Computed values

A (010)-oriented surface of orthorhombic zinc metasilicate (No. 30) (10.8 Å film) was studied in DFT-r2SCAN, where its E_surf equals 0.93 J m-2. Within MS-B86bl, tetragonal Ge2PdY2 (No. 127) is found to have a calculated band gap E_g of 0.00 eV. Within DFT (LDA), a (010)-oriented surface of orthorhombic ordered Sb2Se1.5Te1.5 (No. 71) (9.1 Å film) is found to have an electronic DOS in a window of about ±0.2 eV centered on the Fermi energy of 0.551 states/eV per atom. Ta3S2 (I4/mmm) was studied in SOGGA, where its electronic DOS in a window of about ±0.4 eV centered on the Fermi energy equals 0.524 states/eV per atom. The (010) surface of PrAuAl (Pnma) (4.5 Å film) was studied in PBEsol+SOC, where its WF equals 3.46 eV. Within r2SCAN+D3(BJ)-ATM, potassium incorporated on the strontium sublattice (8-fold site) in monoclinic IrO6Sr3 (No. 14) (1 in 12) (remark: not the ground state) is found to have a total magnetization of the cell of 11 μ_B and a largest single-site spin moment (m_max) of 1.306 μ_B. A (100)-oriented surface of tetragonal GaInSrZn2 (No. 107) (6.6 Å film) was studied in DFT-r2SCAN, where its WF equals 3.65 eV. Within DFT-HSE06, Sc2PBi (R-3m) is found to have an electronic DOS in a window of about ±0.4 eV centered on the Fermi energy of 0.232 states/eV per atom. Within DFT-HSE06, a (100)-oriented surface of orthorhombic AlHf2Si2 (No. 71) (9.6 Å film) (remark: doubtful: it includes the strain energy of another functional's geometry) is found to have an E_surf of 1.83 J m-2. A neutral vacancy on the oxygen sublattice (next to 4 Ca) in cubic calcium pyroantimonate (No. 227) (44-atom cell, from the pure elements) was studied in MACE-MPA-0 (machine-learned potential), where its defect formation energy equals 2.66 eV. Within DFT (LDA), zinc incorporated on the aluminum sublattice in rhombohedral AlBaCaCu (No. 160) (1 in 7) is found to have an electronic DOS in a window of about ±0.4 eV centered on the Fermi energy of 0.852 states/eV per atom. Within v2-sregTM, orthorhombic Ga2Rh2Sr (No. 67) is found to have an electronic DOS in a window of about ±0.4 eV centered on the Fermi energy of 0.410 states/eV per atom. Within DFT-HSE06, a neutral Fe-on-La antisite in LaTi2FeO6 (R3) (40-atom cell) (remark: doubtful) is found to have a total magnetization of the cell of 17 μ_B and a largest single-site spin moment (m_max) of 3.729 μ_B. triclinic HfNbZr3 (No. 2) was studied in DFT-PBEsol, where its volume per atom equals 21.1 Å3/atom. A (110)-oriented surface of cubic H6Rb3Rh (No. 225) (6.1 Å film) was studied in HISS, where its calculated smallest direct gap equals 3.523 eV. A neutral vacancy on the hafnium sublattice in trigonal Ba3Hf2O9V (No. 164) (30-atom cell) was studied in DFT-HSE06, where its spin polarization near E_F equals -27.66 %, its total magnetization of the cell equals 2 μ_B and its largest single-site spin moment (m_max) equals 0.640 μ_B.